Calculated properties

Q: What does rev-vdW-DF2 give for the band of the Si-O stretch of O bonded to Ru and Si (mixed with the Si-O stretch of OH bonded to Si; one mode per cell) at the reacting site before the step O-H* + O-Ru(EtCp)* → (O)2Ru* + EtCpH (earlier: Ru(EtCp)(dmpd) binds at O-H and loses dmpd as Hdmpd; dmpd = 2,4-dimethylpentadienyl) on amorphous SiO2 with 4.1 OH per nm² (1.5 nm² cell) (remark: one small patch, and a learned potential made the glass)?
A: The average length of the stretching bonds is 1.602 angstrom.